First-principles data

RPBE on r²SCAN+rVV10 geometries predicts that a shorted capacitor of polar (Pca21) HfO2 (001) between Ti-ended TiN(111) electrodes (8 cation planes thick, rock-salt TiN strained to fit the film, abrupt single-domain model, polarization counted from cubic fluorite, polarized from bottom to top, with one O moved from the film's outermost layer into the electrode at the top interface, one per 79 Å², neutral cell) (remark: the same calculation in r2SCAN+rVV10 missed its lab check; an electrode reconstructed; the defect may be spread over several sites) has an energy with that O displaced into the electrode, relative to leaving it in place of 0.22 eV.
r²SCAN+rVV10 gives polar o-Hf0.5Zr0.5O2(001) (space group Pca2_1) between ZrN(001) electrodes in short circuit (8 cation planes thick, ordered alloy, rock-salt ZrN strained to fit the film, abrupt single-domain model, polarization counted from cubic fluorite, polarized from bottom to top, with one O moved from the film's outermost layer into the electrode at the top interface, one per 53 Å², neutral cell) (remark: this method missed its lab check) an energy with that O displaced into the electrode, relative to leaving it in place of 3.12 eV.
r²SCAN+rVV10 gives a ferroelectric Pca2_1 HfO2(001) film sandwiched between Ru(0001) electrodes under short-circuit conditions (8 cation planes thick, hcp Ru strained to fit the film, abrupt single-domain model, polarization counted from cubic fluorite, polarized from bottom to top, with one O moved from the film's outermost layer into the electrode at the top interface, one per 79 Å², neutral cell) (remark: this method missed its lab check; the electrode is strained by up to 6.4%) an energy with that O displaced into the electrode, relative to leaving it in place of 4.38 eV.
RPBE on r²SCAN+rVV10 geometries gives a shorted metal-ferroelectric-metal structure of Pca2_1 HfO2(001) with O-terminated RuO2(100) as top and bottom electrodes (8 cation planes thick, rutile RuO2 strained to fit the film, abrupt single-domain model, polarization counted from cubic fluorite, polarized from bottom to top, with one O moved from the film's outermost layer into the electrode at the bottom interface, one per 79 Å², neutral cell) (remark: the same calculation in r2SCAN+rVV10 missed its lab check; an electrode reconstructed) an energy with that O displaced into the electrode, relative to leaving it in place of 3.75 eV.
RPBE on r²SCAN+rVV10 geometries predicts that a shorted capacitor of polar (Pca21) Hf0.5Zr0.5O2 (001) between Cr(110) electrodes (8 cation planes thick, ordered alloy, bcc Cr strained to fit the film, abrupt single-domain model, polarization counted from cubic fluorite, polarized from bottom to top, with one O moved from the film's outermost layer into the electrode at the top interface, one per 79 Å², neutral cell) (remark: the same calculation in r2SCAN+rVV10 missed its lab check; the electrode is strained by up to 5.4%) has an energy with that O displaced into the electrode, relative to leaving it in place of 2.98 eV.
r²SCAN+rVV10 predicts that a ferroelectric Pca2_1 HfO2(001) film sandwiched between Ir(110) electrodes under short-circuit conditions (8 cation planes thick, fcc Ir strained to fit the film, abrupt single-domain model, polarization counted from cubic fluorite, polarized from bottom to top, with one O moved from the film's outermost layer into the electrode at the bottom interface, one per 79 Å², neutral cell) (remark: this method missed its lab check) has an energy with that O displaced into the electrode, relative to leaving it in place of 4.76 eV.
RPBE on r²SCAN+rVV10 geometries gives a shorted metal-ferroelectric-metal structure of Pca2_1 ZrO2(001) with O-terminated RuO2(100) as top and bottom electrodes (8 cation planes thick, rutile RuO2 strained to fit the film, abrupt single-domain model, polarization counted from cubic fluorite, polarized from bottom to top, with one O moved from the film's outermost layer into the electrode at the top interface, one per 80 Å², neutral cell) (remark: the same calculation in r2SCAN+rVV10 missed its lab check; an electrode reconstructed; an energy is sensitive to spin; the film's middle turned into the tetragonal phase) an energy with that O displaced into the electrode, relative to leaving it in place of 4.37 eV.
LDA on r²SCAN+rVV10 geometries predicts that a shorted metal-ferroelectric-metal structure of Pca2_1 Hf0.5Zr0.5O2(001) with Ti-terminated TiB2(0001) as top and bottom electrodes (8 cation planes thick, ordered alloy, AlB2-type TiB2 strained to fit the film, abrupt single-domain model, polarization counted from cubic fluorite, polarized from bottom to top, with one O moved from the film's outermost layer into the electrode at the top interface, one per 79 Å², neutral cell) (remark: the same calculation in r2SCAN+rVV10 missed its lab check; includes a change in the film far from the defect) has an energy with that O displaced into the electrode, relative to leaving it in place of 6.23 eV.
PBEsol on r²SCAN+rVV10 geometries predicts that the CoSi2(001)/Pca2_1-HfO2(001)/CoSi2(001) junction in short circuit with Co termination of both electrodes (8 cation planes thick, fluorite-type CoSi2 strained to fit the film, abrupt single-domain model, polarization counted from cubic fluorite, polarized from bottom to top, with one O moved from the film's outermost layer into the electrode at the bottom interface, one per 52 Å², neutral cell) (remark: the same calculation in r2SCAN+rVV10 missed its lab check; the electrode is strained by up to 5.6%) has an energy with that O displaced into the electrode, relative to leaving it in place of 2.68 eV.
r²SCAN+rVV10 predicts that a ferroelectric Pca2_1 HfO2(001) film sandwiched between Mo(110) electrodes under short-circuit conditions (8 cation planes thick, bcc Mo strained to fit the film, abrupt single-domain model, polarization counted from cubic fluorite, polarized from bottom to top, with one O moved from the film's outermost layer into the electrode at the top interface, one per 79 Å², neutral cell) (remark: this method missed its lab check) has an energy with that O displaced into the electrode, relative to leaving it in place of 2.66 eV.